Within HSE06+D3(BJ), a neutral selenium vacancy (site 3 of 3) in WMoSSe3 (space group No. 187) (pure-element reservoirs, 36-atom supercell) (remark: doubtful: it includes the strain energy of another functional's geometry) is found to have a formation energy of 3.62 eV.
Within PET-MAD-S 1.6 (machine-learned potential), Zn3SSe2 (space group No. 9) is found to have a formation energy of -0.92 eV atom⁻¹.
Silver on the nickel site (site 1 of 5) in NbCrNi14 (space group No. 123) (1-in-28 replacement) was studied in PBEsol, where its lattice parameter a equals 5.006 Å, its c-axis lattice parameter equals 7.011 Å, its avg. dopant–NN distance (12 neighbors) equals 2.574 Å and its relative change in mean atomic volume equals 1.717 %.
Sn substituting for Sb in Ba2SrSb2 (space group P-3m1) (1 in 12) was studied in r²SCAN, where its lattice parameter a equals 5.824 Å, its c-axis lattice parameter equals 7.341 Å, its avg. dopant–NN distance (8 neighbors) equals 3.586 Å and its relative change in mean atomic volume equals 0.103 %.
Within r²SCAN+D4, the (100) surface of KAg2SbSe4 (space group No. 121) (7.0 Å slab) (remark: doubtful: it includes the strain energy of another functional's geometry) is found to have a surface energy γ of 0.25 J/m^2.
Within HSE06, a neutral Zn vacancy in RuAuZn2 (space group P4/mmm) (32-atom cell, from the pure elements) (remark: doubtful: it includes the strain energy of another functional's geometry) is found to have a formation energy of 2.63 eV.
Within optB88-vdW, bismuth on the titanium site (site 2 of 2) in Ni3Ti-type TiPt3 (1-in-12 replacement) (remark: doubtful: it includes the strain energy of another functional's geometry) is found to have a substitution energy of 4.29 eV.
CdHg3SSe3 (space group Amm2) was studied in LDA, where its calculated bandgap equals 0.00 eV.
Manganese on the molybdenum site in A15 Mo3Sn (space group No. 223) (1-in-24 replacement) was studied in r²SCAN (remark: doubtful), where its total spin moment per cell equals 2.814 μB.
Within r²SCAN+D3(BJ), a neutral niobium vacancy (4-fold site) in Nb5Si2P (space group No. 69) (pure-element reservoirs, 32-atom supercell) is found to have a formation energy of 2.15 eV.
Within HSE06, the (11-20) surface of Ge5S2Se2Te (space group No. 160) (5.9 Å slab) is found to have a surface energy γ of 0.28 J/m^2.
Within HSE06, the (11-20) surface of La2Cu2GeSn (space group P-6m2) (8.8 Å film) is found to have a vacuum work function of 3.50 eV.